1. Mg2Cu3Zn (P63/mmc), Au substituting for Zn, 1 in 6: PBEsol substitution energy E_sub -0.2 eV
2. Ge1 Pt2 Y1 (Pnma), Si dopant on a Ge site (Si_Ge), 1 in 8: r2SCAN substitution energy E_sub -0.6 eV
3. I1 Sb1 Zn1 (C2/c), In dopant on a Zn site (In_Zn), 1 in 10: r²SCAN+rVV10 (remark: doubtful) substitution energy E_sub 1.0 eV
4. ordered Cd0.5Zn0.5Te (P1), Li dopant on a Zn site (Li_Zn) (site 1 of 3), 1 in 6: HSE06 (remark: doubtful: it includes the strain energy of another functional's geometry) substitution energy E_sub 0.3 eV
5. S4 Se4 Sn3 Zr1 (C2/m), Br dopant on a S site (Br_S) (next to 2 Sn and 1 Zr), 1 in 8: LDA (remark: doubtful: it includes the strain energy of another functional's geometry) substitution energy E_sub -0.9 eV
6. L12 VCo3, Bi dopant on a vanadium site (Bi_V), 1 in 8: r²SCAN+SOC substitution energy E_sub 3.4 eV
7. copper zinc tin sulfide (I-4), C dopant on a S site (C_S), 1 in 16: HSE06 (remark: doubtful: it includes the strain energy of another functional's geometry) substitution energy E_sub 5.1 eV
8. NiC4N2H8O4 (C2/m), Cl substituting for O, 1 in 8: SCAN+rVV10 (remark: doubtful: it includes the strain energy of another functional's geometry) substitution energy E_sub 3.1 eV
9. S1 Te1 W1 (F-43m), Br dopant on a S site (Br_S), 1 in 16: PBEsol substitution energy E_sub 0.9 eV
10. Ge3 La2 Pt1 (Pmm2), K dopant on a La site (K_La) (next to 8 Ge and 4 Pt), 1 in 8: r²SCAN+SOC (remark: doubtful: it includes the strain energy of another functional's geometry) substitution energy E_sub 2.5 eV
11. Al16 Ir7 Ti6 (Fm-3m), Ni dopant on an Al site (Ni_Al) (13-fold site), 1 in 16: AM05 (remark: doubtful: it includes the strain energy of another functional's geometry) substitution energy E_sub 1.2 eV
12. platinum monoboride (R-3m), Cu dopant on a Pt site (Cu_Pt), 1 in 14: r²SCAN+rVV10 substitution energy E_sub 1.0 eV
13. Ag1 La5 (P4/mmm), Zn dopant on an Ag site (Zn_Ag), 1 in 4: PBEsol substitution energy E_sub -0.1 eV
14. Cs2As3 (Fmmm), Sn substituting for As (site 2 of 2), 1 in 18: LDA (remark: doubtful: it includes the strain energy of another functional's geometry) substitution energy E_sub 0.6 eV
15. Au1 Ni1 Sb1 Sn1 (P3m1), Ga dopant on a Sn site (Ga_Sn), 1 in 9: r²SCAN+rVV10 substitution energy E_sub 0.0 eV
16. A15 Mo3Ir, Zn dopant on an Ir site (Zn_Ir), 1 in 8: r²SCAN+SOC (remark: doubtful: it includes the strain energy of another functional's geometry) substitution energy E_sub 0.5 eV
17. Al5 Co1 Ta1 (P4/mmm), Ru dopant on a Co site (Ru_Co), 1 in 4: r²SCAN+rVV10 substitution energy E_sub -0.5 eV
18. Al4 Ni5 Sc1 (P4/mmm), Ag dopant on a Ni site (Ag_Ni) (14-fold site), 1 in 20: r2SCAN substitution energy E_sub 1.7 eV
19. Ba4 Bi1 O1 Sb1 (I4mm), Te dopant on a Sb site (Te_Sb), 1 in 5: PBEsol (remark: doubtful) substitution energy E_sub -0.7 eV
20. Ba2 Mg1 Mo1 O6 (Fm-3m), Sb dopant on a Mg site (Sb_Mg), 1 in 4: BEEF-vdW substitution energy E_sub 6.1 eV
21. Ga1 Pt1 V6 (Pm-3), Sn dopant on a Ga site (Sn_Ga), 1 in 4: PET-OMat-S (machine-learned potential) substitution energy E_sub 0.7 eV
22. CaNi4O8 (R-3m), Cu substituting for Ni (site 1 of 2), 1 in 8: LDA (remark: doubtful: it includes the strain energy of another functional's geometry) substitution energy E_sub 1.1 eV
23. Mo2 S7 Te1 W2 (Pm), Fe dopant on a Mo site (Fe_Mo) (next to 5 S and 1 Te), 1 in 4: rVV10 substitution energy E_sub 2.4 eV
24. B4 Nb3 (C2/m), Cd dopant on a Nb site (Cd_Nb) (7-fold site), 1 in 15: PET-OMAD-S (machine-learned potential) substitution energy E_sub 3.8 eV